Simulation summary

compound	space group	case	method	remark	result
thermal ALD of RuSi on Ru/Si-terminated CsCl-type RuSi(110) from Ru(C6H6)(chd), then SiH2I2	-	doses: 10 Pa for 2 s then 100 Pa for 10 s, with 5 s purges, chd: 1,3-cyclohexadiene	a mean-field microkinetic model on RPBE//rev-vdW-DF2 (worse than guessing on published processes)	this model missed its lab check; growth from the precursor alone may be false; the model has no sink for the precursor's carbon, so any that stays limits growth; some by-products' volatility is assumed; no growth of RuSi; that may be false, as this functional puts deposition too far uphill	net growth per cycle (GPC) of Ru at 100 °C 0.00 atoms/nm²; net growth per cycle (GPC) of Si at 100 °C 0.00 atoms/nm²; net growth per cycle (GPC) of Ru at 200 °C 0.00 atoms/nm²; net growth per cycle (GPC) of Si at 200 °C 0.00 atoms/nm²; net growth per cycle (GPC) of Ru at 300 °C 0.00 atoms/nm²; net growth per cycle (GPC) of Si at 300 °C 0.00 atoms/nm²
c-indium oxide	-	Ru_i diffusion, path: the lowest for long-range travel, charge +2	r2SCAN meta-GGA	a change of spin could lower the barrier; a rival form or path lies close; the supercell may bias an open shell's anisotropy; a doubtful electronic state; not checked against measurements	migration barrier at a hydrostatic volumetric strain of -1.5% 2.353 eV; migration barrier at a hydrostatic volumetric strain of +1.5% 2.052 eV; E_m at -2% biaxial (001) in-plane strain, most favourable orientation 2.301 eV; E_m at +2% biaxial (001) in-plane strain, most favourable orientation 1.865 eV; activation energy for migration in the most favorable orientation, uniaxially stressed along [110] to -1% strain 2.176 eV; activation energy for migration in the most favorable orientation, uniaxially stressed along [110] to +1% strain 2.115 eV
isolated neutral In–Ba atom pair	-	lowest electronic state found, relative to the separate atoms	scalar-relativistic Hartree-Fock	not checked against measurements	E_int at R = 2.4 Å 2.641 eV; E_int at R = 2.6 Å 1.144 eV; E_int at R = 2.8 Å 0.322 eV
aluminum nitride (AlN)	-	defect pair of a substitutional beryllium impurity at the aluminum site and the aluminum vacancy (Be_Al–V_Al), net spin 0 μB at charge -2 and 1 μB at charge -3	DD-r2SCAN	the spin is unsure; may be a broken-symmetry spin state; the pair isn't bound at some charges	generalized coordinate change ΔQ, charge states -2/-3 1.31 amu^½ Å; max. atomic displacement, -2/-3 0.13 Å
rutile SnO2	P42/mnm	interstitial Mn	DD-RSH-CAM	a lower state may be missing; less sure for a partly filled d or f shell; an unsure finite-size correction; a charge may not be stable; the carriers may be the host's own; the host's gap may be too wide; this method missed its lab check	transition level (5+/4+) above E_v 0.76 eV; transition level (5+/4+) below E_c 3.39 eV
In-Ga-Zn oxide (amorphous, 1:2:1 metal atomic ratio)	-	Ga atom (bonded to 5 O at 1.83 to 2.08 Å), defect-free, quenched sample 1	r2SCAN with semicore states	such values missed their lab check; a learned potential made the glass	quadrupole interaction constant C_Q of the ⁷¹Ga nucleus -19.1 MHz
WOF4(ads) on clean Cu(111)	-	coverage 1.14 per nm², intact	r2SCAN+rVV10	-	net QTAIM charge of the adsorbate -0.21 e; ΔΦ 0.22 eV
B2 ScAl	-	-	r2SCAN meta-GGA	not checked against measurements	S_e,closed/S_FS (area ratio, closed electron pockets to total Fermi surface) 52 %; closed hole pocket share of the Fermi surface area 49 %
hydroxyl-terminated α-Al2O3(0001) at a bridging OH coverage of 15.3 nm⁻²	-	reacted MeSO3H (split into CH3O3S (with no bond to the surface) and H (on O)), coverage 0.73 per nm²	r2SCAN on r2SCAN+rVV10 geometries	other products may be lower	change in vacuum level on adsorption (after minus before) 0.36 eV
a-InGaZnO4	-	O atom (neighbours Ga at 1.83 Å (which has 4 O), Zn at 1.98 Å (5 O), In at 2.04 Å (5 O)), defect-free, quenched sample 3	HSE06 ΔSCF on r2SCAN geometries	not checked against measurements; a learned potential made the glass	O 1s core-level binding energy shift relative to the O average in the defect-free film 0.00 eV
anatase TiO2:Al (4 Al replacing Ti, 2 O vacancies, 8-formula-unit cell)	-	lowest arrangement found, stress-free	HSE06 on r2SCAN+rVV10 geometries	the same calculation in r2SCAN+rVV10 missed its lab check; the rutile cell is probably only metastable; the anatase cell is probably only metastable; the anatase cell is partly reconstructed; these methods wrongly put other TiO2 phases below rutile	relative energy (rutile = 0) -255.4 meV per formula unit
the reaction NH* + O* → OH* + N* on Al/Sc-terminated Al3Sc(111)	-	-	rev-vdW-DF2	-	transition-state N–H bond length for the bond being broken 1.39 Å; transition-state H–O distance for the bond being formed 1.19 Å; absolute value of the transition-state imaginary frequency, frozen slab 1159 cm⁻¹; Q_ads^TS (Bader, net) -2.98 e; zero-point vibrational energy correction to the forward reaction barrier -0.12 eV
InMe3 adsorbed on Si(110), with one H on each top Si atom	-	coverage 0.80 per nm², intact	RPBE-D3//r2SCAN+rVV10	not checked against measurements	E_ads (negative for stable adsorption) -0.42 eV
gas-phase dissociation In(iPr-fmd)2 → In(iPr-fmd) + iPr-fmd	-	iPr-fmd: N,N'-diisopropylformamidinato	r2SCAN-D4//ωB97X-D3(BJ)	not checked against measurements	bond cleavage energy at 0 K 1.53 eV
bimolecular gas-phase abstraction step H + TiI4 → TiI3 + HI	-	-	transition-state theory with Eckart tunneling on PBE0-D3(BJ)//ωB97X-D3(BJ)	not checked against measurements	log10 k at 100 °C (high-pressure limit, k in cm³ molecule⁻¹ s⁻¹) -10.0; log10 k at 200 °C (high-pressure limit, k in cm³ molecule⁻¹ s⁻¹) -9.9; log10 k at 300 °C (high-pressure limit, k in cm³ molecule⁻¹ s⁻¹) -9.9; log10 k at 400 °C (high-pressure limit, k in cm³ molecule⁻¹ s⁻¹) -9.8
gaseous Ti(OiPr)	-	name: isopropoxotitanium	ωB97M-V without VV10//ωB97X-D3(BJ)	not checked against measurements; a ground state's spin is unsure	isotropic static electronic polarizability 20.9 Å3
CuAu-I ordered In0.5Ga0.5As	#115	arsenic vacancy (V_As), In and Ga in alternate (001) planes (the real alloy is mostly random), charge +1, atom: Ga with 3 As at 2.40 to 2.41 Å, 3.0 Å from the defect	PBEsol ΔSCF on r2SCAN geometries	such values missed their lab check, which had only other elements; one k-point can split like atoms by about 0.3 eV	Ga 2p core-level shift (CLS) referenced to the ideal bulk crystal 0.57 eV
cluster of 2 Au atoms on the clean Ti termination of TiN(111)	-	lowest heaped or upright form	DFT (PBEsol)	the program warned about an electronic state; the slab's magnetism may be an artefact	min. d(Au–Au), intracluster 2.52 Å; d_min to surface Ti 2.63 Å; total Bader charge of the cluster -1.13 e; cluster-projected net spin moment, Hirshfeld scheme 0.1 μB; cluster adhesion energy referenced to the unrelaxed gas-phase cluster in its supported shape (positive means bound) 3.88 eV
OSG network (SiCOH) of composition Si22C22O33H66 with as many CH3 groups as silicon atoms	-	one He atom	PBE0-D3(BJ) on r2SCAN+rVV10 geometries	not checked against measurements; the glass is a bond-switching model	solution energy at the most stable site (relative to the free gas, negative if bound, median of 5 cells) -0.04 eV
hexagonal Zr5Al3C	#193	r2SCAN structure	LAK + Boltzmann transport with a constant relaxation time	the same calculation in r2SCAN missed its lab check on Hall coefficients for a constant mean free path; so anisotropic that a polycrystal's value can lie far from the mean	low-field Hall coefficient R_0 for H ∥ a at T = 295 K -4.67 ×10⁻¹⁰ m³/C; low-field ordinary Hall coefficient R_H at 295 K for B ∥ c 15.1 ×10⁻¹⁰ m³/C; ordinary R_H at 295 K (low-field limit, directional average, negative if electron-like) 1.93 ×10⁻¹⁰ m³/C
gaseous CH2CHCHCCCH2	-	10 Pa in 100 Pa of N2	unimolecular rate theory on CCSD(T)//PBE0-D3(BJ)	the same calculation in ωB97M-V missed its lab check on main-group rates; faster routes may be missing	log10 of the upper-bound overall first-order rate of one-step unimolecular decomposition in s⁻¹ at 100 °C -34.3; log10 of the upper-bound overall first-order rate of one-step unimolecular decomposition in s⁻¹ at 200 °C -23.9; log10 of the upper-bound overall first-order rate of one-step unimolecular decomposition in s⁻¹ at 300 °C -16.8; log10 of the upper-bound overall first-order rate of one-step unimolecular decomposition in s⁻¹ at 400 °C -11.7; lower bound on decomposition temperature T_dec, defined by a total one-step unimolecular rate of 0.01 s⁻¹ 725 °C
(Ca, Ti) co-doped layered hexagonal GaN with 16.7% Ca and 16.7% Ti on the cation sites, layers held flat	-	stress-free, one quasi-random Ga32Ca8Ti8N48 cell	r2SCAN meta-GGA	not checked against measurements	E − E_wz 281.4 meV per formula unit
3C-SiC (space group F-43m) doped with 1.8×10²¹ cm⁻³ Te occupying 3.7% of the Si sites	-	periodic array of neutral dopants, at the undoped r2SCAN lattice, site symmetry -43m, no spin-orbit coupling	TASK on r2SCAN geometries	not checked against measurements; another form is close in energy, and other methods may prefer it	number of conduction electrons per impurity atom 2
the gas-phase dissociative ionization e⁻ + CHBrI2 → CHI2 + Br⁺ + 2 e⁻	-	-	ωB97M-V//ωB97X-D3(BJ)	-	thermochemical threshold at 0 K 14.16 eV
bare monoclinic-phase HfO2 (-111) substrate	-	surface O atom (bonded to H and 2 Hf; 0.1 Å above the adsorbate-free surface's top heavy atom) beside reacted acetylacetone (enol) (split into C5H7O2 (on Hf) and H (on O)), coverage 0.76 per nm²	r2SCAN ΔSCF on r2SCAN+rVV10 geometries	its lab check passed, but had no case like this; other products may be lower	O 1s core-electron binding energy (CEBE) from the adsorbate-free substrate's vacuum level on a scale anchored to one measured line 537.00 eV; O 1s core-level shift with respect to the substrate line 1.52 eV; initial-state part of BE(O 1s) − BE(substrate O 1s) 0.41 eV; O 1s final-state shift vs. the substrate line 1.11 eV
CdSnO3 (hexagonal, 4H polytype)	-	stress-free	r2SCAN+rVV10	not checked against measurements; the 4H hexagonal cell's phonons weren't tested	total energy with respect to the perovskite phase 400.6 meV per formula unit
α-quartz silica	#154	substitutional gold impurity at the silicon site (Au_Si), charge -2, spin 1/2, about C1 symmetry, nucleus: Si with 4 O at 1.56 to 1.65 Å, 3.35 Å from the atom with the most spin	HSE06 hybrid DFT	-	Voronoi atomic spin population ρ 0.006 electrons; local s-channel spin population (PAW-sphere projection) 0.001 electrons; integrated p spin density inside the atomic PAW sphere 0.003 electrons; d contribution to the site's PAW-sphere spin magnetisation 0.003 electrons
*CH3CCCCH → *CH2CCCCH + *H over Mo(110)	-	-	RPBE//rev-vdW-DF2	not checked against measurements	reaction energy with each species adsorbed separately 0.15 eV
oxygen vacancy in an O-rich W(110)/a-Al2O3/W(110) stack (6.2 additional O per nm²)	-	3.6 Å from the electrode's outer plane at interface 2, in the amorphous Al2O3, at a site bonded to 3 Al, 8.8×10¹³ per cm²	HSE06 hybrid DFT	one site in one model; only metastable here; only its sign was checked against measurements	ΔΦ_B,n (> 0 when the effective work function increases) -0.13 eV
Ir(211) slab with adsorbed atomic F	-	-	detailed balance with unit sticking on r2SCAN+rVV10//rev-vdW-DF2	the same calculation in rev-vdW-DF2 missed its lab check on binding energies	log10(k_d/s⁻¹) for desorption at 200 °C -29.7; log10(k_d/s⁻¹) for desorption at 300 °C -22.0; log10(k_d/s⁻¹) for desorption at 400 °C -16.6
elementary step CH3OH* + * → CH3* + OH* on Co(0001)	-	-	optB88-vdW//rev-vdW-DF2	the same calculation in rev-vdW-DF2 missed its lab check; the path may rise further; a lower path, on which other bonds change too, may exist; only an estimate, as no saddle converged	reaction barrier measured from the adsorbed reactant 0.97 eV; transition-state energy relative to the gas-phase reactant 0.36 eV
Si substituting for Ir at the metastable form of the coincidence interface of IrAl(110) with O-terminated α-quartz SiO2(0001)	-	most stable site, one solute atom per 1.27 nm², matched at 10:6 surface cells, rotated by 0°, SiO2 strained by 1.4% and -0.6%	r2SCAN meta-GGA	an idealized interface, with no sites tried inside the SiO2; the partner has distorted; the clean interface may be only metastable; the host has moments that may be an artifact	closest Si-Ir separation at the solute atom 2.47 Å; closest Si-Al separation at the solute atom 2.94 Å; net Bader charge of the Si solute 0.89 e; Voronoi volume V_V of solute Si 16.9 Å3